amorphous 2:1:2 indium-gallium-zinc oxide, O atom (bonded to 2 In and 2 Zn; to 2 In and 1 Zn without the defect; 3.00 Å from the defect) at an O vacancy holding two H (charge +2; as one H on metal and a hydroxyl; the missing O was bonded to 1 In, 1 Ga and 1 Zn; nearest metals Ga at 1.7 Å, In at 2.3 Å, Zn at 2.4 Å, In at 3.3 Å and Zn at 3.4 Å) / r²SCAN (remark: such values missed their lab check; a learned potential made the glass; the sign means little, as η is near 1) / NQCC C_Q for ¹⁷O: -2.01 MHz / EFG asymmetry parameter η: 0.90
a-Al2O3 (7.2 OH/nm²), C atom (in a molecule with no bond to the surface; bonded to 3 H and C; one of 2 alike) of intact adsorbed SiMe3(NEt2), surface coverage 0.90 nm⁻² / r2SCAN+rVV10 (remark: one small patch, and a learned potential made the glass; the surface is metastable, as it has a lower form) / d_C-H: 1.09 Å / internuclear distance of the carbon-carbon bond: 1.52 Å / Δz above the uppermost heavy atom of the adsorbate-free surface: 1.6 Å
a single In adatom at an A step (with a square microfacet) of Ru(0001) / r2SCAN+rVV10 (remark: this method missed its lab check on metal adatoms; the slab's magnetism may be an artefact) / adsorption energy at the step foot, relative to the free atom (negative = bound): -4.486 eV
ZrO2(-111) (monoclinic phase, bare surface), etch step *OH + *OH → *O + H2O(g) (H2O forming from OH and a neighbouring OH; once the site has reacted with 2 HF), surface unit cell of 1.33 nm² / RPBE//r2SCAN+rVV10 (remark: not checked against measurements; the initial surface may have a lower form) / ΔE_rxn including desorption of the products: 1.83 eV / reaction energy with the products still adsorbed: 0.91 eV
amorphous silicon oxycarbide with 9% C and without H, containing one interstitial Ge atom, charge 0 e, most stable site in each amorphous cell, cell-averaged / r²SCAN (remark: not checked against measurements; the glass is a bond-switching model) / dissolution energy relative to bulk Ge: 1.52 eV / solution energy relative to an isolated Ge atom: -2.36 eV
exchange reaction HfH3F(g) + AlH3(g) → HfH4(g) + AlH2F(g) / collision-limit rate theory on ωB97M-V//ωB97X-D3(BJ) (remark: not checked against measurements; no saddle was found, and the real rate may be far lower; the pair may be trapped as a complex) / log10 rate constant (upper bound, cm3 molecule-1 s-1, 100 °C, high-P limit): -18.6 / log10 rate constant (upper bound, cm3 molecule-1 s-1, 200 °C, high-P limit): -16.6 / log10 rate constant (upper bound, cm3 molecule-1 s-1, 300 °C, high-P limit): -15.3 / log10 rate constant (upper bound, cm3 molecule-1 s-1, 400 °C, high-P limit): -14.4
amorphous GaZnO_x (Ga/Zn = 2/1), Zn atom (bonded to 6 O; 3.60 Å from the defect) at interstitial H (charge -1; as H on metal; nearest metals Ga at 1.5 Å, Zn at 2.4 Å, Ga at 2.5 Å, Ga at 2.9 Å and Ga at 3.3 Å) / HSE06 on r2SCAN geometries (remark: such values missed their lab check; a learned potential made the glass; usually not the lowest form at this charge) / ⁶⁷Zn quadrupole coupling constant (C_Q): -24.6 MHz
*MoO2Cl2 → *MoOCl2 + *O on Mo(110) predosed with aluminum to 14.3 atoms nm⁻², 1.12 nm² surface supercell / r2SCAN+rVV10//rev-vdW-DF2 (remark: the same calculation in rev-vdW-DF2 missed its lab check on clean surfaces' barriers) / ETS relative to the gas-phase reactant: -3.68 eV / change in transition-state energy from the clean surface, with both energies relative to the gas: 1.53 eV
clean Pd(111), ordered monolayer of the thiol C12H26S (R-SH → RS* + ½ H2, R = dodecyl), grafting density 4.36 molecules/nm², 2 per simulation cell / optB88-vdW on rev-vdW-DF2 geometries (remark: not checked against measurements; r2SCAN+rVV10's magnetism here may be an artefact; noisy by about 0.05 eV) / bare-substrate work function: 5.58 eV
amorphous 2:2:1 indium-gallium-zinc oxide, interstitial H (charge -1; with two electrons trapped on metals) / r²SCAN (remark: not checked against measurements; a learned potential made the glass; with the core hole its sign may differ; some sites may ionize in a larger cell; some sites aren't minima in HSE06; some sites include a lasting rearrangement of the glass; most sites are probably less stable than at charge +1) / 1σ of the initial-state O 1s ΔBE across 33 sites (mean over non-OH O within 4 Å of the defect, vs. the same atoms without the defect): 0.10 eV
CCHCHCC/Ir(100) / rev-vdW-DF2 / Bader charge on the adsorbate (net): -0.75 e / change in work function due to adsorption of one adsorbate per 1.19 nm²: -0.60 eV / highest harmonic vibrational frequency of the adsorbate: 3060 cm-1
clean AlN(10-10) surface, ordered monolayer of the phosphonic acid C6H2F5O3P (R-PO(OH)2 → RPO3H* + H*, R = pentafluorophenyl, H* on a surface anion) / BEEF-vdW on rev-vdW-DF2 geometries (remark: not checked against measurements; a small difference, which magnifies errors; at one density or more, protons moved, so the layer isn't quite the equation's product) / differential reaction energy per molecule from 2.59 to 3.24 molecules/nm² (negative = favorable): -7.5 eV
O vacancy near the interface of HfO2/SiO2 on Si(001) (model 2), 3.1 Å into the amorphous HfO2 from interface 3, the second interface of SiO2 with HfO2, at a site bonded to 3 Hf, Fermi level at the VBM of Si, against O2 molecules / r²SCAN (remark: one site in one model; not checked against measurements) / formation energy, charge state 0: 6.15 eV
*ScBr2 + *H → *ScBr + *HBr on ScSi(010) (Sc/Si-terminated, cell axes c < a < b) / RPBE//rev-vdW-DF2 (remark: this method puts whole depositions too far uphill) / energy change of the surface reaction, each species adsorbed on its own: 3.32 eV
clean MgO(100), reaction AlMe3 → AlMe2* + Me* (dissociative adsorption), surface cell area 1.41 nm² / transition-state theory on rev-vdW-DF2//r2SCAN+rVV10 (remark: r2SCAN+rVV10 missed its lab check on barriers) / log10 k (s⁻¹) for barrier crossing from the adsorbed state, 100 °C: -13.4 / log10 k (s⁻¹) for barrier crossing from the adsorbed state, 200 °C: -7.7 / log10 k (s⁻¹) for barrier crossing from the adsorbed state, 300 °C: -4.0 / log10 k (s⁻¹) for barrier crossing from the adsorbed state, 400 °C: -1.4
bare anatase-phase TiO2 (101) substrate, surface Ti atom (bonded to 5 O, and to C of the adsorbate; 0.4 Å below the adsorbate-free surface's top heavy atom; one of 2 alike) beside the adsorbed product of the step AlMe2* → AlMe* + Me* (earlier: AlMe3 monomer dissociates at its bond to Me), surface coverage 0.86 nm⁻² / r2SCAN on r2SCAN+rVV10 geometries (remark: the product may have lower forms) / Bader atomic charge q(Ti) in the electronic ground state: 2.20 e / Bader charge on Ti in the core-hole state, including the charge of the hole: 1.98 e / range of initial-state Ti 2p3/2 core-level shifts among like atoms (max − min): 0.24 eV